Calculated properties

Within r2SCAN, Mg2PbPd8Sn3Y2 (space group Cm) is found to have a mean nearest-neighbour (NN) distance of tin for a coordination number of 14 of 3.057 angstrom and a mean nearest-neighbour (NN) distance of lead for a coordination number of 14 of 3.121 angstrom.